Simulation summary

When a Hf atom (bonded to 6 O at 2.05 to 2.18 Å and 1 H at 2.21 Å; bonded to the added H; 2.8 Å into the monoclinic HfO2(010) from the electrode's outer plane) at H on O's site (1.8 Å into the monoclinic HfO2(010) from the electrode's outer plane) in a stack of monoclinic HfO2(010) between W(110) electrodes with 5.6 more O per nm² is calculated with r²SCAN ΔSCF (remark: atoms' shifts narrowly missed their lab check; one small model of the interface; includes a wider rearrangement of the stack; a final state screened by an electron from the metal, up to 1 eV under the poorly screened one; the oxide's binding energies are probably too high), the EB^F(Hf 4f, solid) − EB^V(Hf 4f, HfF₄ gas) is -9.06 eV.

When a Hf atom (bonded to 5 O at 2.01 to 2.07 Å; bonded to the added O; 2.8 Å into the amorphous HfO2 from the electrode's outer plane) at O on N's site (0.9 Å outside the electrode's outer plane) in a stack of TaN(001)/a-HfO₂/TaN(001) stack with 4.8 extra O atoms per nm² is calculated with r²SCAN ΔSCF (remark: atoms' shifts narrowly missed their lab check; one small model of the interface; the stack has a lower, rebuilt form; a final state screened by an electron from the metal, up to 1 eV under the poorly screened one; the oxide's binding energies are probably too high), the EB^F(Hf 4f, solid) − EB^V(Hf 4f, HfF₄ gas) is -8.41 eV.

We ran PBEsol ΔSCF on r²SCAN geometries on a Hf atom (bonded to 6 O at 1.97 to 2.48 Å and 1 N at 2.54 Å; bonded to the added O; 2.6 Å into the monoclinic HfO2(010) from the electrode's outer plane) at interstitial O (4.1 Å into the monoclinic HfO2(010) from the electrode's outer plane) in a stack of monoclinic HfO2(010) between TiN(001) electrodes (remark: atoms' shifts narrowly missed their lab check; one small model of the interface; the stack has a lower, rebuilt form; includes a wider rearrangement of the stack; atoms move off their sites; the oxide's binding energies are probably too high) and found that its EB^F(Hf 4f, solid) − EB^V(Hf 4f, HfF₄ gas) is -8.47 eV.

We ran LAK ΔSCF on r²SCAN geometries on a Hf atom (bonded to 5 O at 1.98 to 2.24 Å and 2 Pt at 3.03 to 3.06 Å; 3.6 Å from the defect's centre; 3.0 Å into the monoclinic HfO2(010) from the electrode's outer plane) at C on O's site (1.3 Å outside the electrode's outer plane) in a stack of monoclinic HfO₂(010) film contacted on both sides by Pt(111) (remark: atoms' shifts narrowly missed their lab check; one small model of the interface; atoms move off their sites; the oxide's binding energies are probably too high) and found that its EB^F(Hf 4f, solid) − EB^V(Hf 4f, HfF₄ gas) is -8.89 eV.